Calculated properties

the gas-phase dissociation MgCl(NHMe)⁻ → MgCl + NHMe⁻ by ωB97M-V//ωB97X-D3(BJ) (remark: not checked against measurements) → ΔE of dissociation at 0 K 3.35 eV
gaseous GaCl2(dmae), name: dichloro(2-dimethylaminoethoxo)gallium by B2GP-PLYP-D3(BJ)//ωB97X-D3(BJ) (remark: not checked against measurements) → IE_v 9.82 eV, adiabatic ionisation potential (AIP) 9.14 eV, AEA (anion rearranges) 0.28 eV, VDE of the rearranged anion 3.01 eV
Mo<sub>2</sub>N(001) slab (β phase, Mo/N termination) with MoN(CO)<sub>3</sub> adsorbed by r2SCAN+rVV10//rev-vdW-DF2 (remark: the same calculation in rev-vdW-DF2 missed its lab check) → formation energy relative to Mo(s), CH<sub>4</sub>(g), H<sub>2</sub>O(g), NH<sub>3</sub>(g) and H<sub>2</sub>(g) 4.31 eV
amorphous mixed oxide of indium, gallium and zinc in the atomic proportions 3:2:1, O atom (bonded to 2 Ga and 1 Zn; 2.88 Å from the defect) at an O vacancy holding one H (charge -1; as H on metal; the missing O was bonded to 3 In and 1 Ga; nearest metals Ga at 2.0 Å, In at 2.3 Å, In at 2.3 Å, In at 2.8 Å and Zn at 3.5 Å) by r2SCAN (remark: such values missed their lab check; a learned potential made the glass; it may ionize in a larger cell; metals trap two of the electrons, and in HSE06 such forms are almost never as stable as charge +1; includes a lasting rearrangement of the glass; the sign means little, as η is near 1) → ¹⁷O C_Q 3.52 MHz, asymmetry η<sub>Q</sub> of the quadrupole coupling tensor 0.90
α-cristobalite SiO<sub>2</sub> (101) with silanol number α<sub>OH</sub> = 4.9 nm⁻² (single silanols), Mg atom (in H2MgN; bonded to N, and to 2 O of the surface) of the adsorbed product of the step O-Mg(C5H5)* + NH3 → O-Mg(NH2)* + CpH (earlier: MgCp2 binds at O-H and loses Cp as CpH), surface concentration Γ = 0.61 nm⁻² by r2SCAN ΔSCF on r2SCAN+rVV10 geometries (remark: its lab check passed, but had no case like this; its calibration, in a metal, may not carry over; the product may have lower forms) → BE(Mg 2p3/2) relative to E<sub>vac</sub> of the surface prior to adsorption (single-line experimental calibration) 56.35 eV
bare ruthenium(0001), reaction HfCp(NMe2)3 → C11H22HfN3* + H* (by C-H scission; HfCp(NMe2)3 = (cyclopentadienyl)tris(dimethylamido)hafnium) at a full inhibitor layer of trimethylamine (bound by NMe3 → C3H8N* + ½ H2; 3.2 per nm²), less one molecule per cell,, 1.57 nm² supercell, gas pressure 10 Pa by transition-state theory on r2SCAN+rVV10 (remark: not checked against measurements; assumes that the H is carried off; with estimated vibrations) → log10 of the net rate per site in s⁻¹ at 150 °C, ignoring competing reactions 1.3, log10 of the net rate per site in s⁻¹ at 250 °C, ignoring competing reactions -0.3, log10 of the net rate per site in s⁻¹ at 350 °C, ignoring competing reactions -1.3
bare molybdenum(110), reaction RuCpEt(CO)2 → C9H9O2Ru* + H* (by C-H scission; RuCpEt(CO)2 = dicarbonyl(cyclopentadienyl)(ethyl)ruthenium), 1.12 nm² supercell, gas pressure 10 Pa by transition-state theory on r2SCAN+rVV10 (remark: this method missed its lab check on sticking probabilities; with estimated vibrations) → log10 of the net rate per site in s⁻¹ at 150 °C, ignoring competing reactions 4.2, log10 of the net rate per site in s⁻¹ at 250 °C, ignoring competing reactions 4.2, log10 of the net rate per site in s⁻¹ at 350 °C, ignoring competing reactions 4.1, log10 of the net rate per site in s⁻¹ at 450 °C, ignoring competing reactions 4.1
H_i defect in amorphous In-Ga-Zn oxide, cation ratio In:Ga:Zn = 4:2:3, charge state -1, hydroxyl group, O–In bonds 2.11 and 2.27 Å, O–Zn bond 2.17 Å, nearest H···O contact 1.64 Å by r2SCAN (remark: a learned potential made the glass; this method's wavenumbers just missed their lab check) → harmonic wavenumber of the O–H stretching mode 2958 cm⁻¹, d(O–H) 1.003 angstrom, net charge on H by Bader partitioning 0.63 e
aqueous cleavage of the Si-H bond of SiH(SiH3)2-H (a cluster model of silicon) by HO2⁻ (keeping its O-O bond), 1 M etchant, 3 more waters treated explicitly, associative channel by LC-ωPBE-D3(BJ)/SMD//B3LYP-D4 (remark: this method missed its lab check) → reactant-complex free energy at 25 °C, referenced to the free reactants 26.4 kJ mol⁻¹, G(TS1) − G(separated reactants) for Si–O formation at 25 °C 35.3 kJ mol⁻¹, free energy of the adduct intermediate relative to the isolated reactants at 25 °C 28.8 kJ mol⁻¹, ΔG<sub>TS2</sub> (Si-H breaking + H transfer, T = 25 °C, relative to the free reactants) 78.5 kJ mol⁻¹, G<sub>rel</sub> of the product complex (25 °C, reference: infinitely separated reactants) -24.1 kJ mol⁻¹
F on O's site in amorphous In-Zn oxide (In:Zn = 2:1), at an O site originally bonded to Zn at 1.90 Å, In at 2.05 Å, In at 2.08 Å, Fermi level at the conduction band minimum, against ½F2 and ½O2 by r2SCAN (remark: a learned potential made the glass; not checked against measurements; one site in one model; the ion has left its site, so it's more like an interstitial near a neutral vacancy; in a larger cell the conduction band may take its electrons; includes a lasting rearrangement of the glass) → energy of formation for charge state -1 0.52 eV
the aqueous reaction H2O + Si2H6 → SiH3(OH) + SiH4, undissociated molecules at 1 mol/L in pure water, no explicit solvent by ωB97M-V/C-PCM//B3LYP-D4 (remark: checked against only a few measurements) → ΔG at 25 °C -87.9 kJ mol⁻¹
amorphous HfO<sub>2</sub> with 6.7 OH groups/nm², Cl atom (bonded to Hf, and to Hf of the surface) of intact adsorbed HfCl4, surface concentration Γ = 0.84 nm⁻² by PBEsol ΔSCF on r2SCAN+rVV10 geometries (remark: not checked against measurements; one small patch, and a learned potential made the glass) → Cl 2p3/2 core-electron binding energy shift (ΔCEBE) relative to Cl bound to Hf in an isolated HfCl<sub>4</sub> molecule -2.96 eV
anion-substituted WZ Zn<sub>0.67</sub>Mg<sub>0.33</sub>O ([Se] = 8.33% of anions), no applied stress, one SQS realization with cell contents Zn<sub>32</sub>Mg<sub>16</sub>O<sub>44</sub>Se<sub>4</sub> by r2SCAN (remark: the same calculation in r2SCAN+rVV10 missed its lab check) → ε<sub>∞</sub> perpendicular to c 3.95, electronic dielectric constant along [0001] 4.09
Rh(C<sub>2</sub>H<sub>5</sub>)Cl<sub>2</sub> on the Al/Rh-terminated (110) surface of RhAl by rev-vdW-DF2 → total net Bader charge summed over the adsorbate atoms -1.23 e, change in work function due to adsorption of one adsorbate per 1.01 nm² -0.18 eV, maximum harmonic vibrational wavenumber of the adsorbate 3058 cm⁻¹
bare TiN(100) slab, reaction MoO2Cl2 → MoO2Cl* + Cl* at a full inhibitor layer of HCOOH (bound by HCOOH → CHO2* + ½ H2; 5.6 per nm²), less one molecule per cell,, 1.78 nm² surface unit cell by rev-vdW-DF2//r2SCAN+rVV10 (remark: not checked against measurements) → final-state energy with products adsorbed, relative to reactants at infinite separation -1.68 eV
Si(100)-(2×1) passivated with one Cl per dimer atom (two per dimer), etch step (*Ge)2SiCl2 → the surface without it + SiCl2(g) (SiCl2 leaving; once the site has reacted with 1 Cl2; Ge in place of two of the site's Si neighbours), surface unit cell of 1.18 nm² by r2SCAN+rVV10 (remark: not checked against measurements; includes the strain of a crowded layer) → reaction energy to the adsorbed products, before desorption 0.91 eV
Ir(EtCp)(chd) adsorbed on Ir(111) precovered with 5.6 NH per nm², 1.61 nm² cell, chd: 1,3-cyclohexadiene by rev-vdW-DF2 (remark: this method missed its lab check on clean surfaces; the layer has a lower arrangement that the search missed; the search may have missed a lower arrangement of the layer; it binds differently on the clean surface) → adsorption energy difference from the bare surface (positive if weaker) 0.24 eV
organosilicate glass (SiCOH) with CH2 as a quarter of its bridges (modelled as Si32C16O48H32), reaction Si-O + HBr → Si-Br + H-O of one molecule with one Si-O bond, at one 1.64 Å bond picked for a low transition state, with the attacked Si bonded to 3 O and 1 C, and the leaving O to 2 Si at an angle of 135° to the bond by PBE0-D3(BJ) on r2SCAN+rVV10 geometries (remark: not checked against measurements; the glass is a bond-switching model) → relative energy ΔE of the reactant complex (free gas + empty glass = 0) -0.15 eV
the reaction SiH2F* → SiHF* + H* on Ni-terminated δ-Ni2Si(100) (axes b < a < c) by rev-vdW-DF2 (remark: this method missed its lab check; the top lies below the separated reactants or products) → activation energy from the adsorbed reactant 0.31 eV
bare tungsten(110), reaction Et2S → C4H9S* + H* (by C-H scission; Et2S = diethyl sulfide), 1.13 nm² surface unit cell by r2SCAN+rVV10 (remark: not checked against measurements) → reaction energy to the adsorbed products relative to the separated reactants (annealed surface) -3.24 eV
rutile-structured TiO<sub>2</sub>, stress-free, space group P42/mnm, the ideal rutile cell's axes a ≤ b, single domain at 0 K and fixed strain by r2SCAN+rVV10 with PBEsol's Born charges and ε∞ (remark: this method missed its lab check; functionals disagree over twofold along one direction; undoped rutile TiO2 comes out much too soft) → static relative permittivity along the a axis 271, b-axis static dielectric constant 271, static ε<sub>r</sub> along c 440
gas-phase dissociative ionization e⁻ + BH3(thf) → BH2(thf) + H⁺ + 2 e⁻, thf: tetrahydrofuran by ωB97M-V//ωB97X-D3(BJ) (remark: not checked against measurements) → E<sub>th</sub> (thermochemical, 0 K) 17.82 eV
dissociative electron ionisation of an isolated PbH molecule (products: Pb, H⁺, 2 e⁻) by B2GP-PLYP-D3(BJ)//ωB97X-D3(BJ) (remark: not checked against measurements; an atom's spin-orbit lowering may be too small) → E<sub>th</sub> (thermochemical, 0 K) 15.45 eV
a free-standing (101) film of 6 cation layers cut from polar orthorhombic (Pca21) ZrO2, polar axis c, 1×2 cell, with 1 × (O²⁻ added on the positive face and O²⁻ taken off on the negative face) per 74 Å² cell by r2SCAN on r2SCAN+rVV10 geometries (remark: not checked against measurements) → surface energy σ (mean of both faces) 1.7 J/m^2, energy measured from that of the bulk P21/c monoclinic structure 713.5 meV per cation, polymorph energy of the bulk from which the slab was cut, measured from the monoclinic (P21/c) bulk 50.0 meV per cation, energy change ΔE on adding charges to the faces of the bare film, per pair (negative if exothermic) -0.887 eV, vacuum-level shift on going from the negatively to the positively polarised face 0.28 eV